Calculations on monoclinic Zr5C2N3 (space group C2/m) with DFT (PBEsol) yield an a-axis lattice constant of 10.30 Å, a b-axis length of 4.595 Å, a cell parameter along the c axis of 7.283 Å, a crystal density of 7.112 g cm⁻³, a mean nearest-neighbor separation of 2.288 Å and a conventional-cell β of 135.0 deg.